According to r²SCAN, Zr$_8$LiPdAg$_2$ (I4/mmm, #139) (+4.5% shear deformation between [100] and [001]) has a mean distance to the nearest neighbour of 2.901 Å, a shortest distance from Zr to its first shell of neighbours of 2.849 Å and a longest distance from Zr to its first shell of neighbours of 3.259 Å.

According to r²SCAN, Lu$_2$N (P-3m1, #164) (constrained to the Y$_2$N lattice) has a mean distance to the nearest neighbour of 2.415 Å and a mean distance from the Lu site to its 3 nearest neighbours of 2.415 Å.

At the r²SCAN level, Lu$_4$SnC$_2$Sb (P-6m2, #187) (constrained to the Sc$_4$SnC$_2$Sb lattice) shows a mean distance to the nearest neighbour of 2.516 Å and a mean distance from the Lu site to its 3 nearest neighbours of 2.335 Å.

At the HSE level, SrSnS$_3$ (R-3c, #167) (constrained to the BaSnS$_3$ lattice) shows a mean distance to the nearest neighbour of 2.665 Å and a mean distance from the Sr site to its 3 nearest neighbours of 2.961 Å.

According to r²SCAN, Hf2NbAlC4 (Pmmm) (on the lattice of Hf2ZrAlC4) has a mean distance to the nearest neighbour of 2.279 Å and a mean distance from the Nb site to its 6 nearest neighbours of 2.282 Å.

According to r²SCAN, Ag$_2$La$_3$In (P4/mmm, #123) (constrained to the Mg$_2$La$_3$In lattice) has a mean distance to the nearest neighbour of 3.428 Å and a mean distance from the Ag site to its 8 nearest neighbours of 3.415 Å.

At the r²SCAN level, CaPtSiGe$_2$ (I4mm, #107) ((110) plane strained biaxially by +2.4%, remaining dimensions unchanged) shows a mean distance to the nearest neighbour of 2.611 Å, a shortest distance from Pt to its first shell of neighbours of 2.361 Å and a longest distance from Pt to its first shell of neighbours of 2.541 Å.

At the r²SCAN level, Pb4SiGe3 (R3m) (on the lattice of Sn4SiGe3) shows a mean distance to the nearest neighbour of 2.575 Å and a mean distance from the Pb site to its 4 nearest neighbours of 2.745 Å.

According to r²SCAN, B8 magnesium telluride ((0001) plane strained biaxially by +1.5%, remaining dimensions unchanged) has a mean distance to the nearest neighbour of 3.005 Å, a shortest distance from Mg to its first shell of neighbours of 3.005 Å and a longest distance from Mg to its first shell of neighbours of 3.005 Å.

According to r²SCAN, MgYGaO$_4$ (Imma, #74) (constrained to the MgScGaO$_4$ lattice) has a mean distance to the nearest neighbour of 1.913 Å and a mean distance from the Y site to its 6 nearest neighbours of 2.168 Å.

At the r²SCAN level, BSiPN$_4$ (R3, #146) ((10-10) plane strained biaxially by +4.5%, remaining dimensions unchanged) shows a mean distance to the nearest neighbour of 1.530 Å, a shortest distance from B to its first shell of neighbours of 1.467 Å and a longest distance from B to its first shell of neighbours of 1.499 Å.

According to r²SCAN, Ag$_3$NbS$_2$TeSe (Cm, #8) ((001) plane strained biaxially by +2%, remaining dimensions unchanged) has a mean distance to the nearest neighbour of 2.479 Å, a shortest distance from Te to its first shell of neighbours of 2.732 Å and a longest distance from Te to its first shell of neighbours of 2.780 Å.

At the GGA-PBEsol level, PdIn2 (R-3m) (on the lattice of AgIn2) shows a mean distance to the nearest neighbour of 2.823 Å and a mean distance from the Pd site to its 12 nearest neighbours of 3.047 Å.

According to r²SCAN, Ga$_4$GeAs$_2$Se (I-42m, #121) (constrained to the Ga$_4$GeSb$_2$Se lattice) has a mean distance to the nearest neighbour of 2.543 Å and a mean distance from the As site to its 4 nearest neighbours of 2.562 Å.

According to GGA-PBEsol, ordered ZnTe$_{0.5}$Se$_{0.5}$ (Cm, #8) ((001) plane strained biaxially by +2.4%, remaining dimensions unchanged) has a mean distance to the nearest neighbour of 2.512 Å and a shortest distance from Se to its first shell of neighbours of 2.439 Å.

According to r²SCAN, Ca$_2$SnSe$_3$ (P-3m1, #164) (constrained to the Ca$_2$SnS$_3$ lattice) has a mean distance to the nearest neighbour of 2.871 Å and a mean distance from the Se site to its 6 nearest neighbours of 2.882 Å.